Calculated properties

- Na3Cu2FeO6 (C2/m): r²SCAN+U with independent particles and r²SCAN+U's gap, at long wavelengths long-wavelength birefringence in the independent-particle approximation 0.476, independent-particle refractive index in the long-wavelength limit 2.60
- Ca2MoO5 (C2): r²SCANh, of the electrons alone, at long wavelengths optical anisotropy Δn 0.130, refraction index 1.844
- SrZn2O3 (Immm): r²SCANh, of the electrons alone, at long wavelengths optical anisotropy Δn 0.037, refraction index 1.979
- Sr2Bi2S5 (P-3m1), temperature: 300: HSE06+D3 HSE06 lattice thermal conductivity κ_lat in the c direction at 300 K from the phonon Boltzmann equation 1.27 W/(m K)
- Li4Ba3Bi4 (Immm): r²SCAN density ρ 6.27 g/cm3, ΔE vs. competing phases -5 meV per atom, cohesive energy 2.91 eV atom⁻¹, DOS at EF 0.13 per eV per atom
- LiCrP2O7 (C2): r²SCAN+U ΔHf -2.5 eV atom⁻¹
- ZnInAsSe (R3m): G0W0 with spin-orbit coupling computed bandgap energy 1.0 eV
- Sr3P4 (Fdd2): r²SCAN ΔHf -1.1 eV atom⁻¹
- LaAuO3 (Pbcm): r²SCAN density ρ 8.43 g/cm3, ΔE vs. competing phases -58 meV per atom, cohesive energy 5.27 eV atom⁻¹
- CdGa5O8 (F-43m): r²SCAN ΔHf -1.8 eV atom⁻¹
- Rh2Si (Pnma): r²SCAN+rVV10 magnetization M 0.0 Bohr magnetons per atom
- Ta2Cr3Si (P63/mmc), (10-10) surface plane, nonmagnetic calculation: r²SCAN work function 4.5 eV
- Ca2Bi10O17 (P1): at 0 K, r²SCAN+rVV10 max. clamped EO coefficient rij 3.19 pm/V, highest clamped EO figure of merit n³r 40.7 pm/V, maximum clamped electro-optic figure of merit n³r/ε (ε along the field) 1.27 pm/V
- GaPSe2S2 (C2): HSEsol cell volume per atom 24 A^3/atom
- Cd2Sn3O8 (C2/m), wavelength: 332, thickness: 2000, diameter: 80, bias: 5, gap: HSE06, bands: semilocal: a photodiode's simulation (drift-diffusion, with HSE06's gap and AMSET on r²SCAN's bands) PD bandwidth 6.72 GHz, QE (λ = 332 nm) 100 %, bandwidth-efficiency product 6.72 GHz, saturation current density J_sat 548.0 A/cm²
- LuCuO3 (Pnma), (301) surface: r²SCAN+U+rVV10 (remark: may be polar) surface energy 1.6 J/m²
- CaC2-type BaO2: r²SCAN electronic contribution to the dielectric constant 3.36, minimum optical vibrational frequency 169 1/cm, maximum zone-center phonon frequency with LO-TO splitting 908 1/cm
- Nb5W3 (P4/mmm): r²SCAN bulk modulus B0 219 GPa
- Mg6Al7 (R-3m): linear response in r²SCAN λep 0.41
- Cu2B2TeS3 (C2), (210) surface plane: r²SCAN surface energy 0.3 J/m²
- chalcopyrite ZnSnP2 (I-42d): AMSET without the carriers' screening of phonons (r²SCAN's bands fitted to HSE06's, with spin-orbit coupling) polar optical phonon (POP) fraction of intrinsic hole scattering at 600 K 86 %, ratio of the maximum p-type power factor along the best axis to the worst-axis power factor at the same carrier concentration (AMSET, 600 K) 1.1, (S²σ)_max for hole doping along the highest-PF axis (AMSET, T = 600 K) 54.4 μW/(cm K²), hole conductivity σp from AMSET (10¹⁹ holes/cm³, 600 K) 92 S/cm, AMSET-calculated mobility at 600 K for a hole concentration of 10¹⁹ cm⁻³ 57 cm²/(V s)
- chalcopyrite ZnSiAs2: Boltzmann equation in r²SCAN proportion of κL due to wave-like phonon tunnelling at 300 K (Boltzmann equation, r2SCAN) 0.72 %, ratio of κL in the most conductive direction to that in the least conductive at 300 K (Boltzmann transport, r²SCAN) 1.09, κ_lat along the lowest-conductivity axis (T = 300 K, BTE, r²SCAN) 20.78 W/(m K), mode-averaged phonon linewidth normalized by frequency at 300 K with the r2SCAN meta-GGA 0.5 %, average lattice thermal conductivity at 300 K (r2SCAN) 22.02 W/(m K); vs lab value: thermal conductivity = 0.14 W/(cm K) (300 K)
- Sr5In2Bi6 (Pbam): r²SCAN+rVV10 frequency of the lowest-lying optic mode at the zone centre 22 1/cm, highest Γ-point phonon frequency without LO–TO splitting 150 1/cm
- ScInTe3 (R3m), start: r²SCAN, carriers: holes: G0W0 from r²SCAN G₀W₀ quasiparticle hole mass in the direction of smallest mass 0.27 m0, one-shot GW effective mass of holes in the heaviest direction 10.07 m0, assured DOS mass md* for holes from G₀W₀ 0.67 m0, G0W0 Fermi surface complexity factor for holes 2.1, assured hole complexity factor (G0W0) 2.1